Calculated properties

optB88-vdW//rev-vdW-DF2 predicts that TiSi2(s) formation via TiI4(g) + 2 SiH4(g) → TiSi2(s) + 2 H2(g) + 4 HI(g) (remark: this method missed its lab check, putting depositions too far uphill) has an electronic energy of reaction of 3.05 eV, a reaction free energy at 200 °C with each gas at 1 bar of 1.21 eV, a reaction free energy at 300 °C with each gas at 1 bar of 0.87 eV and a reaction free energy at 400 °C with each gas at 1 bar of 0.52 eV.

rev-vdW-DF2 gives the reaction Sc(Me-amd)Cp2(g) + 23/4 [AlH(CH3)2]2(g) → Al3Sc(s) + 12/5 AlCp(g) + 61/10 Al(CH3)3(g) + 2 HCN(g) + 59/10 H2(g) + 47/10 CH4(g) (Me-amd: N,N'-dimethylacetamidinate) (remark: this method missed its lab check, putting depositions too far uphill) an electronic energy of reaction of 8.76 eV, a reaction free energy at 200 °C with each gas at 1 bar of -1.15 eV, a reaction free energy at 300 °C with each gas at 1 bar of -3.03 eV and a reaction free energy at 400 °C with each gas at 1 bar of -4.89 eV.